DFT results

With hybrid DFT (HSE06), we obtain for a bismuth dopant on a calcium site in hexagonal CuCaSb (space group P63/mmc) (sublattice concentration 1/8) a density of states within about 0.4 eV of the Fermi level of 0.191 states/eV per atom.
Calculations on an indium dopant on a gold site in hexagonal AuMg3 (space group P63cm) (sublattice concentration 1/6) with DFT (PBEsol) yield a density of states within about 0.4 eV of the Fermi level of 0.286 states/eV per atom.
With hybrid DFT (HSE06), we obtain for an aluminum dopant on an indium site in trigonal InPd3Hf2 (space group P-3m1) (sublattice concentration 1/6) a density of states within about 0.4 eV of the Fermi level of 0.455 states/eV per atom.
Calculations on a neutral antimony-on-palladium antisite (site 2 of 2) in hexagonal InPd6Sb (space group P-6m2) (24-atom supercell) with hybrid DFT (HSE06) yield a density of states within about 0.4 eV of the Fermi level of 0.355 states/eV per atom.
Calculations on the (100) orthorhombic CuCN2 surface (space group Cmcm) (d_slab = 4.5 Å) with MS0 yield a density of states within about 0.4 eV of the Fermi level of 0.440 states/eV per atom.
Calculations on a neutral gold monovacancy (4-fold site) in hexagonal Ga4Au6Sr (space group P-6m2) (33-atom supercell) with DFT (r2SCAN) yield a density of states within about 0.4 eV of the Fermi level of 0.334 states/eV per atom.
Calculations on a neutral aluminum monovacancy (14-fold site) in orthorhombic Al8Cu4Yb (space group Immm) (26-atom supercell) with hybrid DFT (HSE06) yield a density of states within about 0.4 eV of the Fermi level of 0.219 states/eV per atom.
With DFT (r2SCAN), we obtain for rhombohedral InLa3O (space group R-3m) a density of states within about 0.4 eV of the Fermi level of 0.678 states/eV per atom.
Calculations on a lead dopant on a bismuth site in cubic BiAuPd2 (space group Fm-3m) (sublattice concentration 1/8) with r2SCAN+SOC yield a density of states within about 0.4 eV of the Fermi level of 0.348 states/eV per atom.
Calculations on a neutral magnesium monovacancy (site 3 of 3) in monoclinic Cu6Mg6Ca (space group C2/m) (26-atom supercell) with DFT (PBEsol) yield a density of states within about 0.4 eV of the Fermi level of 0.414 states/eV per atom.
With DFT (r2SCAN), we obtain for a neutral aluminum monovacancy (site 1 of 5) in tetragonal Al7ZnBa2 (space group P-4m2) (40-atom supercell) a density of states within about 0.4 eV of the Fermi level of 0.318 states/eV per atom.
With WC, we obtain for orthorhombic Ru3Ni5Si12 (space group C222) a density of states within about 0.4 eV of the Fermi level of 0.481 states/eV per atom.